Computed values

Compound & Symmetry & Case & Method & Remark & Result \\
\hline
HfRh$_{5}$ & Cmmm & (001) biaxial strain, ε = +0.5% & PET-OMAD-S (machine-learned potential) & - & energy difference ΔE with respect to the unstrained lattice 0.773 meV/atom; average in-plane stress (tensile positive) 1.722 GPa \\
Ga$_{2}$SnTe & I-42d & -1.5% strain applied along the [100] axis & vdW-DF2 & - & energy difference ΔE with respect to the unstrained lattice 0.734 meV/atom; applied uniaxial stress (σ > 0 for tension) -0.412 GPa \\
beta-Zn2V2O7 & C2/m & +3.6% shear strain between [010] and [100] & PET-OMat-S (machine-learned potential) & - & energy difference ΔE with respect to the unstrained lattice -5.571 meV/atom; τ$_{shear}$ -0.880 GPa \\
MoS2 & P-6m2 & -1.5% biaxial strain in the (0001) plane & r²SCAN+D3(BJ) & - & energy difference ΔE with respect to the unstrained lattice 7.876 meV/atom; average in-plane stress (tensile positive) -4.484 GPa \\
AgZn$_{5}$ & Cmmm & (001) biaxial strain, ε = -1.2% & r2SCAN & doubtful & energy difference ΔE with respect to the unstrained lattice 2.064 meV/atom \\
Sn4CSi3 & Amm2 & -0.5% biaxial strain in the (001) plane & GFN1-xTB (tight binding) & - & energy difference ΔE with respect to the unstrained lattice 0.263 meV/atom; average in-plane stress (tensile positive) -0.343 GPa \\
Sc$_{5}$Co$_{4}$Pd & P4/mmm & biaxially strained by -3% in the (001) plane, cell otherwise fixed & PBEsol & doubtful & energy difference ΔE with respect to the unstrained lattice 27.32 meV/atom \\
BaGa$_{2}$B$_{2}$O$_{7}$ & Cmcm & (001) biaxial strain, ε = -3% & r2SCAN & - & energy difference ΔE with respect to the unstrained lattice 16.73 meV/atom; average in-plane stress (tensile positive) -7.175 GPa \\
Sn$_{5}$STe$_{4}$ & R-3m & (10-10) biaxial strain, ε = -1% & r2SCAN & - & energy difference ΔE with respect to the unstrained lattice 1.565 meV/atom; average in-plane stress (tensile positive) -0.811 GPa \\
Ta$_{6}$NbWC$_{4}$N$_{4}$ & Fmm2 & -1% strain applied along the [010] axis & PET-OMat-S (machine-learned potential) & - & energy difference ΔE with respect to the unstrained lattice 1.745 meV/atom; applied uniaxial stress (σ > 0 for tension) -5.097 GPa \\
HfZrSn2S8 & C2/m & +2.4% biaxial strain in the (001) plane, other dimensions held & PBEsol & - & energy difference ΔE with respect to the unstrained lattice 7.236 meV/atom; average in-plane stress (tensile positive) 2.122 GPa \\
HfZrTi$_{2}$Ni$_{4}$Si$_{4}$ & Cm & +0.8% strain applied along the [100] axis & PET-OMAD-S (machine-learned potential) & doubtful: it relaxed to a cell whose proportions differ from the given one's by over 8% & energy difference ΔE with respect to the unstrained lattice 2.450 meV/atom; applied uniaxial stress (σ > 0 for tension) 0.091 GPa \\
Hf2TiRu & P4/mmm & -1.5% biaxial strain in the (001) plane & MACE-MPA-0 (machine-learned potential) & - & energy difference ΔE with respect to the unstrained lattice 5.774 meV/atom; average in-plane stress (tensile positive) -3.387 GPa \\
NpCuPO & P4/nmm & +2.4% strain applied along the [001] axis & PET-OMat-S (machine-learned potential) & - & energy difference ΔE with respect to the unstrained lattice 3.141 meV/atom; applied uniaxial stress (σ > 0 for tension) 3.022 GPa \\
CrCo$_{2}$Ge & P4/mmm & (110) biaxial strain, ε = +0.8% & PET-OMat-S (machine-learned potential) & - & energy difference ΔE with respect to the unstrained lattice 0.892 meV/atom; average in-plane stress (tensile positive) 1.577 GPa \\
LuAu$_{2}$ & P6/mmm & +3.6% [0001] uniaxial strain, lateral dimensions fixed & OFR2 & doubtful & energy difference ΔE with respect to the unstrained lattice 7.892 meV/atom \\
Hg$_{7}$Se$_{5}$Te$_{2}$ & R3m & (0001) biaxial strain, ε = +0.75% & PET-OMAD-S+D3(BJ) (machine-learned potential) & - & energy difference ΔE with respect to the unstrained lattice 0.784 meV/atom; average in-plane stress (tensile positive) 0.564 GPa \\
MoCr$_{2}$Ge & Ama2 & (010) biaxial strain, ε = -1% & MACE-MPA-0 (machine-learned potential) & - & energy difference ΔE with respect to the unstrained lattice 2.972 meV/atom; average in-plane stress (tensile positive) -3.684 GPa \\
Ca3SiO & Pnma & -0.5% biaxial strain in the (010) plane & r2SCAN & - & energy difference ΔE with respect to the unstrained lattice 0.576 meV/atom; average in-plane stress (tensile positive) -0.782 GPa \\
SnSi$_{8}$C & R3m & -2.4% strain applied along the [11-20] axis & PET-OMat-S (machine-learned potential) & - & energy difference ΔE with respect to the unstrained lattice 3.957 meV/atom; applied uniaxial stress (σ > 0 for tension) -2.620 GPa \\
SmAgPb & P6$_{3}$mc & sheared by +2.25% between the [1-100] and [0001] axes & PBEsol & doubtful: the cells may be in different spin or electronic states, so their differences needn't come from the stated change & energy difference ΔE with respect to the unstrained lattice -1.619 meV/atom \\
orthorhombic tridymite (SiO2) & C2221 & +2.4% biaxial strain in the (010) plane, other dimensions held & TM & - & energy difference ΔE with respect to the unstrained lattice 1.098 meV/atom; average in-plane stress (tensile positive) 0.881 GPa \\
BaOsGeO6 & P312 & +3.6% shear strain between [1-100] and [11-20] & PET-MAD-S 1.6 (machine-learned potential) & - & energy difference ΔE with respect to the unstrained lattice 1.933 meV/atom; τ$_{shear}$ 1.096 GPa \\
PrAgAl3 & I4mm & +1.5% biaxial strain in the (100) plane, other dimensions held & PET-OMat-S (machine-learned potential) & - & energy difference ΔE with respect to the unstrained lattice 5.093 meV/atom; average in-plane stress (tensile positive) 2.520 GPa \\
Cu5AuAg2In6Sn2 & Fmm2 & -1.2% biaxial strain in the (010) plane & PET-OMAD-S (machine-learned potential) & - & energy difference ΔE with respect to the unstrained lattice 1.173 meV/atom; average in-plane stress (tensile positive) -0.898 GPa \\
double perovskite Ca$_{2}$LaNbO$_{6}$ & - & +1% strain applied along the [001] axis & PBEsol & - & energy difference ΔE with respect to the unstrained lattice 0.430 meV/atom; applied uniaxial stress (σ > 0 for tension) 1.100 GPa \\
PuTl3 & Pm-3m & +4.5% biaxial strain in the (111) plane & CHGNet 0.3.0 (machine-learned potential) & - & energy difference ΔE with respect to the unstrained lattice 6.476 meV/atom; average in-plane stress (tensile positive) 0.810 GPa \\
Cu4Ge2TeSSe4 & Cm & -2% biaxial strain in the (010) plane & r2SCAN & - & energy difference ΔE with respect to the unstrained lattice 7.274 meV/atom; average in-plane stress (tensile positive) -2.570 GPa \\
B-Ta$_{2}$O$_{5}$ & - & +2.25% [100] uniaxial strain, lateral dimensions fixed & TM & - & energy difference ΔE with respect to the unstrained lattice 5.173 meV/atom; applied uniaxial stress (σ > 0 for tension) 6.591 GPa \\
full-Heusler VFe$_{2}$Al & - & (001) biaxial strain, ε = -1% & r2SCAN & - & energy difference ΔE with respect to the unstrained lattice 3.788 meV/atom; average in-plane stress (tensile positive) -5.347 GPa \\
W$_{18}$O$_{49}$ & P2/m & (001) biaxial strain, ε = -0.75% & r2SCAN & doubtful & energy difference ΔE with respect to the unstrained lattice 2.392 meV/atom \\
UWN$_{4}$ & P4/mmm & (001) biaxial strain, ε = +0.5% & SevenNet-l3i5 (machine-learned potential) & - & energy difference ΔE with respect to the unstrained lattice 0.872 meV/atom; average in-plane stress (tensile positive) 2.560 GPa \\